{"compound": "cubic silicon", "space_group": "#227", "system": "Si knock-on, primary knock-on atom with 4 bonds to Si, directed along [0.83 -0.98 -1], 5° from head-on with a bonded neighbor, aimed 0.2 Å wide of the Si atom 2.4 Å ahead, 144-atom system at 0 K", "method": "r2SCAN molecular dynamics", "remark": "not checked against measurements; may be too low, as the damage wasn't relaxed; from the kinematics of one head-on collision with a free atom", "threshold Xe ion energy for any lasting displacement damage [eV]": 23.6, "threshold electron energy for any lasting knock-on damage [keV]": 153}